Simulation summary

We ran r2SCAN+rVV10 on tetragonal Zr2Al [I4/mcm] and found that its volume is 21 Å³ per atom.

We ran r2SCAN+SOC on hexagonal La2PdAgGe2 [P-6m2] and found that its volume is 24 Å³ per atom.

When orthorhombic Ca2Pt5AuAl4 [Cmmm] (+1.5% uniaxial strain along [001]) is calculated with r2SCAN, the volume is 18 Å³ per atom.

When trigonal SrLaPt2Zn2 [P-3m1] is calculated with PBEsol, the volume is 22 Å³ per atom.